Computed values

crystal, space group, system, functional, remark, result
Pb3CdSSe3, Imm2, -, r²SCAN+rVV10, -, mean atomic volume 26.9 Å³ per atom
Ca5MgIr2O12, P1, -, GGA-PBEsol, -, largest single-site spin moment (m_max) 1.157 Bohr magnetons
Cu4Sn2SeSTe4, Cm, -, PET-OMAD-S (machine-learned potential), -, G_Hill 18.56 GPa; VRH Young's modulus 50.13 GPa; Poisson's ratio from the Hill-averaged bulk and shear moduli 0.351; longitudinal sound speed in the polycrystalline material 3.669 km s⁻¹; aggregate shear-wave velocity VS 1.760 km s⁻¹; θD^el 199.6 K
Mg2ScWO6, R3, "ordered, space group R3, 12% unlike pairs", PET-OMat-S (machine-learned potential), -, mean atomic volume 12.3 Å³ per atom
Ta2Cr2AlC3, P63/mmc, (0001)-plane biaxial strain: -1%, PBEsol+DMFT, -, calculated VBM–CBM gap 0.00 eV
Cu2HgGeSTe3, Cm, -, MACE-MPA-0 (machine-learned potential), -, incompressibility 43 GPa
SrCuSeF, P4/nmm, -, r²SCAN+D3(BJ), -, E_f -2.29 eV per atom
C7H5I2NO2, P-1, -, r²SCAN+D3(BJ), -, E_f -0.16 eV per atom
BaMgAg2P2O8, P-3, -, r²SCAN, -, theoretical density 5.372 g/cm3; average distance from each atom to its closest neighbor 1.791 Å; cell parameter a 5.301 Å; lattice constant c 7.206 Å; mean distance d_avg of the 4 nearest atoms from the P site 1.543 Å
Ir2Pt7, P-31m, -, MACE-MPA-0 (machine-learned potential), -, C44 67.95 GPa; Poisson's ratio from the Hill-averaged bulk and shear moduli 0.369; longitudinal sound speed in the polycrystalline material 4.229 km s⁻¹; aggregate shear-wave velocity VS 1.928 km s⁻¹; θD^el 260.4 K
Li8Cu, I4/mmm, -, HSE, -, calculated VBM–CBM gap 0.00 eV
GeS2 (germanium disulphide), P63/mmc, -, LDA, doubtful: it includes the strain energy of another functional's geometry, relative energy E_rel (reference: P3121 structure) 288.6 meV per atom